Simulation summary

We ran r2SCAN ΔSCF on r2SCAN+rVV10 geometries on an F atom (bonded to Ti, and to Ir of the surface; F-Ti 2.08 Å, F-surface Ir 2.06 Å) of intact adsorbed TiF4 on O-covered Ir(111) (0.25 ML, fcc sites, 2×2) (coverage 0.98 per nm²) (remark: not checked against measurements; partly dissociated, with a bond stretched by over 18%; a bond of the surface opens) and found that its F 1s BE shift (after adding the work function of the surface without adsorbates, reference: F attached to Ti in TiF<sub>4</sub> vapor) is -3.94 eV, its F 1s BE shift, initial-state part (adsorbate-free surface WF added, reference: F bonded to Ti in gas-phase TiF<sub>4</sub>) is -0.93 eV and its F 1s BE shift due to final-state effects, referenced to F bound to Ti in TiF<sub>4</sub> vapor (WF of the adsorbate-free surface added to the BE) is -3.01 eV.
We ran rev-vdW-DF2 on the reaction CH3OH* → CH3* + OH* on Ru(0001) precovered with 1.3 cod per nm² (1.59 nm² cell, cod: 1,5-cyclooctadiene) (remark: this method missed its lab check on clean surfaces' barriers) and found that its activation barrier relative to the adsorbed reactant is 1.56 eV, its E<sub>a</sub> of the reverse step, with the products adsorbed apart as the reference is 2.28 eV and its apparent activation energy relative to the gas-phase reactant is 0.95 eV.